Simulation summary

polar orthorhombic (Pca21) Hf0.5Zr0.5O2 with La on 6.25% of the cation sites, compensating vacancies on 1.56% of the O sites and uncompensated vacancies on 3.12% of the O sites, stress-free, one quasi-random Hf15Zr15La2O61 cell, uniform polarization reversal through the tetragonal structure | PBEsol (remark: not checked against measurements; the tetragonal structure is distorted) | polarisation switching barrier: 59.2 meV per formula unit | ΔE(reversed − initial), same dopant site occupancy: 45.6 meV per formula unit | switched charge density along c divided by two (P$_{s}$): 44.9 μC cm⁻²
fifth transition state in the aqueous cleavage of the Si-N bond of Si(CH3)(NH2)2-NHSiH3 (a cluster model of SiCN) by water (helped by NH3), 3 further explicit waters, etchant at 1 mol/L, associative path; at this point: Si-N breaks | B3LYP-D4/C-PCM | d(Si–N) for the bond to the leaving group: 2.395 angstrom | magnitude of the imaginary wavenumber: 92 cm⁻¹